formula  symmetry  system  method  remark  net spin moment [Bohr magnetons per atom]
Mn<sub>2</sub>Rh<sub>6</sub>B  Fm-3m  -  DFT-HSE06  -  1.0
Zr3Fe2Rh  -  (110) film, about 9 Å thick ({110} on the underlying cubic axes)  DFT-r2SCAN  -  0.3
CuZn<sub>2</sub>P<sub>2</sub>O<sub>8</sub>(001) slab  P-1  6.1 Å film  DFT-r2SCAN  -  0.1
Co<sub>5</sub>Al(10-10) slab  P-62m  3.7 Å film  DFT-HSE06  doubtful: the cells may be in different spin or electronic states, so their differences needn't come from the stated change  1.6
Ti2VSn2S10  C2/m  sheet, 2 layers  DFT (LDA)  -  0.1
TiVO<sub>4</sub>(001) slab  C2/m  6.2 Å film  DFT-r2SCAN  -  0.2
LaNi<sub>9</sub>In<sub>2</sub>(100) slab  P4/mbm  8.2 Å film  optPBE-vdW  -  0.2
Fe<sub>5</sub>Ge  P-3m1  -  vdW-DF-cx  -  1.7
CsCaMnCl<sub>6</sub>(100) slab  C2  6.9 Å film  DFT-PBEsol  -  0.4
Ni<sub>3</sub>Cu(110) slab  P4/mmm  7.0 Å film  DFT-PBEsol  -  0.4
TiAu<sub>3</sub>Zn<sub>2</sub>(110) slab  P4/mmm  8.6 Å film  r²SCAN+D3(BJ)-ATM  -  0.2
FeCoPt(100) slab  I4mm  5.3 Å film  DFT-HSE06  -  1.9
FePd<sub>3</sub>Cu  Cmcm  -  r²SCAN+rVV10  -  0.8
MnNiF<sub>6</sub>(11-20) slab  R-3  4.9 Å film  HISS  -  0.6
Co<sub>7</sub>Ga<sub>3</sub>(010) slab  C2/m  8.1 Å film  DFT-r2SCAN  -  1.1
CrGaS<sub>3</sub>  Cmc2<sub>1</sub>  -  optB88-vdW  -  0.6
SrAgVTe<sub>3</sub>(100) slab  P2<sub>1</sub>/m  7.6 Å film  DFT-PBEsol  -  0.3
Mn<sub>2</sub>Hg<sub>5</sub>  -  (100) surface slab, about 10 Å thick, with Cd for the outermost Hg  DFT-r2SCAN  -  1.2
KFeAgF<sub>6</sub>(100) slab  C2  11.8 Å film  DFT-r2SCAN  -  0.4
VW  -  (100) surface slab, about 8 Å thick  DFT-r2SCAN  doubtful  0.5
rutile MoO2  P42/mnm  (101) surface, 7.8 Å film  DFT-HSE06  doubtful  0.2
Rb<sub>4</sub>IrO<sub>4</sub>(100) slab  I4/m  8.2 Å film  DFT-HSE06  not the ground state  0.3
BaMnP<sub>2</sub>O<sub>7</sub>  P-1  -  DFT-HSE06  -  0.5
MgMnBi2S4Br2  C2/m  (110) surface, 11.1 Å film  DFT-HSE06  not the ground state  0.5
CaVAs<sub>2</sub>O<sub>8</sub>(100) slab  C2/m  8.0 Å film  DFT-r2SCAN  -  0.1
MoGaO<sub>4</sub>(110) slab  I4<sub>1</sub>md  9.2 Å film  optB88-vdW  -  0.1
VSn<sub>2</sub>O<sub>6</sub>  C2/m  -  HISS  -  0.1
sigma-Ni2P2O7  P21/c  (010) surface, 14.7 Å film  HISS  not the ground state  0.4
PrRh2Si2  I4/mmm  -  DFT-HSE06  -  0.4
NbV<sub>3</sub>O<sub>8</sub>  Pm  -  DFT (LDA)  -  0.3
Co2AuCuSn4  P-3m1  (10-10) surface, 3.5 Å film  DFT-PBEsol  doubtful  0.2
Heusler TiFe<sub>2</sub>Ga(110) slab  -  6.1 Å film  DFT-PBEsol  doubtful  0.5